Formula; System; Functional; Remark; Energy required to remove the S atom to a free neutral atom at fixed defect charge +1 [eV]; Energy required to remove the S atom to a free neutral atom at fixed defect charge 0 [eV]
near-interfacial V_O defect with one S atom added, a-SiO2 on a-InGaZnO4; in the amorphous InGaZnO4, 0.8 Å away from interface 1; HISS; "one site in one model; not checked against measurements"; 3.61; 5.05